First-principles data

1. Nb3 S4 (P3̄m1, #164): r²SCAN+rVV10 spectral position of the reflectivity minimum 570 nm, minimum reflectance of the dip 34 %
2. La1 N1 O1 V1 (P4/nmm, #129): r²SCAN spectral position of the reflectivity minimum 450 nm, minimum reflectance of the dip 30 %
3. Al2 Co1 Nb1 (P4/mmm, #123): r²SCAN spectral position of the reflectivity minimum 460 nm, minimum reflectance of the dip 48 %
4. Sr4CuAu3 (Pmm2): r²SCAN spectral position of the reflectivity minimum 390 nm, minimum reflectance of the dip 35 %
5. Al6 Mg2 Pd1 (P3̄m1, #164): r²SCAN spectral position of the reflectivity minimum 530 nm, minimum reflectance of the dip 68 %
6. Cu2 Mn1 Rh1 (P4/mmm, #123): r²SCAN spectral position of the reflectivity minimum 520 nm, minimum reflectance of the dip 60 %
7. Ge7 Ru3 (Im3̄m, #229): r²SCAN spectral position of the reflectivity minimum 650 nm, minimum reflectance of the dip 36 %
8. Rh1 Ru2 Ta1 (P4/mmm, #123): r²SCAN spectral position of the reflectivity minimum 610 nm, minimum reflectance of the dip 55 %
9. As3 Bi1 Pd4 Sr2 (P4̄m2, #115): r²SCAN spectral position of the reflectivity minimum 440 nm, minimum reflectance of the dip 23 %
10. TaFeIrGa (F-43m): r²SCAN spectral position of the reflectivity minimum 460 nm, minimum reflectance of the dip 45 %
11. Ag2 Se6 Sn3 (C2/m, #12): r²SCAN spectral position of the reflectivity minimum 430 nm, minimum reflectance of the dip 34 %
12. Cl3 La6 Pt1 Ru2 (C2/m, #12): r²SCAN+rVV10 spectral position of the reflectivity minimum 470 nm, minimum reflectance of the dip 35 %
13. Sc1 Te1 (P6₃/mmc, #194): r²SCAN spectral position of the reflectivity minimum 540 nm, minimum reflectance of the dip 18 %
14. Al1 Ru2 Zr1 (P4/mmm, #123): r²SCAN spectral position of the reflectivity minimum 690 nm, minimum reflectance of the dip 36 %
15. Ba2Pd4GeSb3 (P-4m2): r²SCAN spectral position of the reflectivity minimum 470 nm, minimum reflectance of the dip 21 %
16. RhAgZn6 (Pmm2): r²SCAN spectral position of the reflectivity minimum 470 nm, minimum reflectance of the dip 49 %
17. Ag3 Sr2 Zn1 (Fmmm, #69): r²SCAN spectral position of the reflectivity minimum 750 nm, minimum reflectance of the dip 59 %
18. Ca2Mg3Ga (Cm): r²SCAN spectral position of the reflectivity minimum 520 nm, minimum reflectance of the dip 62 %
19. Ba3 Pt2 Sn7 (Cmmm, #65): r²SCAN spectral position of the reflectivity minimum 440 nm, minimum reflectance of the dip 46 %
20. Dy1 Rh1 Sn1 (P6̄2m, #189): r²SCAN spectral position of the reflectivity minimum 700 nm, minimum reflectance of the dip 44 %
21. In1 Sn4 (Immm, #71): r²SCAN spectral position of the reflectivity minimum 720 nm, minimum reflectance of the dip 81 %
22. Cu2 In2 Sr1 (C2/m, #12): r²SCAN spectral position of the reflectivity minimum 500 nm, minimum reflectance of the dip 47 %
23. Mg1 Se4 Zr2 (P2/m, #10): r²SCAN spectral position of the reflectivity minimum 730 nm, minimum reflectance of the dip 12 %
24. Au6 Ga1 Zn5 (Cmmm, #65): r²SCAN spectral position of the reflectivity minimum 460 nm, minimum reflectance of the dip 69 %
25. Sr2Rh2Zn (Immm): r²SCAN spectral position of the reflectivity minimum 480 nm, minimum reflectance of the dip 42 %
26. Ca3Zn4In2 (C2/m): r²SCAN spectral position of the reflectivity minimum 390 nm, minimum reflectance of the dip 40 %
27. YbOsO3 (Cmcm): r²SCAN spectral position of the reflectivity minimum 510 nm, minimum reflectance of the dip 13 %
28. Ti3Pd12Ag (P4/mmm): r²SCAN spectral position of the reflectivity minimum 480 nm, minimum reflectance of the dip 61 %
29. ordered Ta₀.₅Nb₀.₅Si₂ (C2/m, #12): r²SCAN spectral position of the reflectivity minimum 700 nm, minimum reflectance of the dip 45 %
30. Hf1 Mg2 Sc1 (P4mm, #99): r²SCAN spectral position of the reflectivity minimum 650 nm, minimum reflectance of the dip 59 %
31. Ba2Mg3ZnGe4 (P-4m2): r²SCAN spectral position of the reflectivity minimum 700 nm, minimum reflectance of the dip 37 %
32. Al1 Hf2 Zn1 (Amm2, #38): r²SCAN spectral position of the reflectivity minimum 440 nm, minimum reflectance of the dip 37 %